BaPbAlBiO6 (F-43m, No. 216) was studied in BLYP+D3(BJ) (remark: doubtful: the cell and its end members may not have kept one structure), where its energy of mixing from Ba2AlBiO6 and Pb2AlBiO6 in the Fm-3m structure equals 0.148 meV/atom.